* Sm₂CrN₃ [#71], no spin: GGA-PBE bulk modulus 174 GPa
* TaReGe [#46], compare: mixture: GGA-PBE volume per atom (PBE) 15.88 Å³ per atom, GGA-PBE formation energy E_form -0.171 eV/atom
* Co2InSe4 [P-42m]: r²SCAN E_f -0.37 eV/atom
* RbLiBeF4 [P63]: r²SCAN E_f -3.33 eV/atom